When the reaction O-H* + HfCp2Cl2 → O-Hf(C5H5)2Cl* + HCl (HfCp2Cl2 = dichlorobis(cyclopentadienyl)hafnium) at a full inhibitor layer of bis(dimethylamino)dimethylsilane (bound by SiMe2(NMe2)2 + H* → SiC4H12N* + C2H7N; 2.1 per nm²), less one molecule per cell, on amorphous SiO2 film surface with an areal OH density of 4.1/nm² (in-plane cell area 1.45 nm², pressure of the gas 10 Pa) is calculated with transition-state theory on ωB97M-V//r²SCAN+rVV10 (remark: not checked against measurements; one patch of a glass that a learned potential made; the reference layer relaxed to a lower form; the slab has a lower form; with estimated vibrations), the log₁₀ of the net reaction rate per surface site (s⁻¹) at 150 °C, side reactions ignored is -4.7, the log₁₀ of the net reaction rate per surface site (s⁻¹) at 250 °C, side reactions ignored is -4.2 and the log₁₀ of the net reaction rate per surface site (s⁻¹) at 350 °C, side reactions ignored is -3.8.